[r2SCAN molecular dynamics] fluorinated bixbyite In2O3(111), with 10.1 F per nm², recoil ejection of O from the surface, 1.78 nm² slab at 0 K, O launched at 8.522 eV along the outward normal from 2.36 Å below the top atom, 4 bonds to substrate In, single run: restoring force on the oxygen atom at t = 66.39 fs = 0.42 eV/Å, restoring force on the oxygen atom at t = 84.39 fs = 0.19 eV/Å